First-principles data

| formula | space group | case | functional | remark | result |
|---|---|---|---|---|---|
| HfNb5 | Cmmm, no. 65 | under an applied pressure of 7.5 GPa | DFT (r2SCAN) | without LO-TO splitting | ω_max(Γ) 221 1/cm |
| TiNiSi4 | R-3m | - | SCAN+rVV10 | - | cell volume per atom 14 A^3/atom |
| CdHgZn2S4 | R3m, no. 160 | [11-20] axis strained uniaxially by -3% | MACE-MPA-0 (machine-learned potential) | - | cell volume per atom 23 A^3/atom |
| Ag2ZnPbTe4 | I-42m, no. 121 | under an applied pressure of 3 GPa | PET-OMat-S (machine-learned potential) | - | lowest optical phonon frequency at Γ (imaginary shown as negative) 24.58 1/cm |